We ran r²SCAN+U on Mg2FeTeO6 in P1 and found that its largest spin magnetic moment in an atom-centered sphere is 3.40 Bohr magnetons.

When ZrNi₂P₂ in P3̄m1, #164 is calculated with r2SCAN, the largest spin magnetic moment in an atom-centered sphere is 0.22 Bohr magnetons.

When Zr3Ti2Sb3 in P63/mcm is calculated with r2SCAN, the largest spin magnetic moment in an atom-centered sphere is 0.40 Bohr magnetons, the splitting between spin-up and spin-down bands averaged over the top 1 eV of filled states is 0.025 eV, the mean spin-splitting energy over the first 1 eV of the unoccupied bands is 0.029 eV, the maximum current spin polarization is 0.0 % and the min E(other magnetic orders) − min E(altermagnetic orders) is 1.4 meV per magnetic atom.

We ran r2SCAN on Y₂ZrCo₂ in P4/mbm, #127 and found that its largest spin magnetic moment in an atom-centered sphere is 1.06 Bohr magnetons and its min E(other magnetic orders) − min E(altermagnetic orders) is -25 meV per magnetic atom.

We ran r²SCAN+U on Ga₂V₄O₉ in C2/c, #15 and found that its largest spin magnetic moment in an atom-centered sphere is 1.51 Bohr magnetons and its min E(other magnetic orders) − min E(altermagnetic orders) is -5.1 meV per magnetic atom.

When TiCo4Ga3 in I4/mmm is calculated with r2SCAN, the largest spin magnetic moment in an atom-centered sphere is 0.96 Bohr magnetons.

We ran r2SCAN on Rb3TcO3 in Cmcm and found that its largest spin magnetic moment in an atom-centered sphere is 0.90 Bohr magnetons.

We ran r²SCAN+U on CrO(PO₄) in Cc, #9 and found that its largest spin magnetic moment in an atom-centered sphere is 0.82 Bohr magnetons and its min E(other magnetic orders) − min E(altermagnetic orders) is -3.9 meV per magnetic atom.

When Pb₂AlUS₆ in P2₁/c, #14 is calculated with r2SCAN, the largest spin magnetic moment in an atom-centered sphere is 1.20 Bohr magnetons, the splitting between spin-up and spin-down bands averaged over the top 1 eV of filled states is 0.013 eV, the mean spin-splitting energy over the first 1 eV of the unoccupied bands is 0.013 eV and the min E(other magnetic orders) − min E(altermagnetic orders) is -0.1 meV per magnetic atom.

We ran r2SCAN on Na2FeSe2 in Ibam and found that its largest spin magnetic moment in an atom-centered sphere is 3.33 Bohr magnetons.

When PbTcF6 in C2/m is calculated with r2SCAN, the largest spin magnetic moment in an atom-centered sphere is 1.74 Bohr magnetons.

When Na₂Co(H₂P₂O₇)₂·4H₂O in P2₁/m, #11 is calculated with r²SCAN+U+rVV10, the largest spin magnetic moment in an atom-centered sphere is 2.65 Bohr magnetons.

We ran r2SCAN on Gd₂Cr₂C₃ in C2/m, #12 and found that its largest spin magnetic moment in an atom-centered sphere is 6.97 Bohr magnetons.

We ran r2SCAN on VPd₁₂Sb₃ in P4/mmm, #123 and found that its largest spin magnetic moment in an atom-centered sphere is 2.01 Bohr magnetons.

We ran r2SCAN on CuNiSbS₄ in Imma, #74 and found that its largest spin magnetic moment in an atom-centered sphere is 1.35 Bohr magnetons and its min E(other magnetic orders) − min E(altermagnetic orders) is -31 meV per magnetic atom.

When BaGdCuSe3 in Cmcm is calculated with r²SCAN+rVV10, the largest spin magnetic moment in an atom-centered sphere is 6.97 Bohr magnetons and the min E(other magnetic orders) − min E(altermagnetic orders) is -0.4 meV per magnetic atom.

When CsLaMnS3 in Cmcm is calculated with r²SCAN+rVV10, the largest spin magnetic moment in an atom-centered sphere is 4.04 Bohr magnetons.

We ran r²SCAN+rVV10 on Tl₂ReBr₂Cl₄ in I4/mmm, #139 and found that its largest spin magnetic moment in an atom-centered sphere is 1.78 Bohr magnetons.

When MoMn₄Ir in F4̄3m, #216 is calculated with r2SCAN, the largest spin magnetic moment in an atom-centered sphere is 2.39 Bohr magnetons, the splitting between spin-up and spin-down bands averaged over the top 1 eV of filled states is 0.161 eV, the mean spin-splitting energy over the first 1 eV of the unoccupied bands is 0.18 eV, the maximum current spin polarization is 14 % and the min E(other magnetic orders) − min E(altermagnetic orders) is 17 meV per magnetic atom.

When Cs₂HgZn₃F₁₂ in C2/m, #12 is calculated with r2SCAN, the largest spin magnetic moment in an atom-centered sphere is 0.31 Bohr magnetons.

When Hg₂MnCl₆ in C2/m, #12 is calculated with r²SCAN+U+rVV10, the largest spin magnetic moment in an atom-centered sphere is 4.51 Bohr magnetons.

When Ti₂V₂Ni in I4/mmm, #139 is calculated with r2SCAN, the largest spin magnetic moment in an atom-centered sphere is 0.75 Bohr magnetons.

When Bi₂CrSe₄Cl in C2/m, #12 is calculated with r²SCAN+rVV10, the largest spin magnetic moment in an atom-centered sphere is 2.95 Bohr magnetons.

When Tl₂MnCl₄ in P2₁/m, #11 is calculated with r²SCAN+U+rVV10, the largest spin magnetic moment in an atom-centered sphere is 4.28 Bohr magnetons.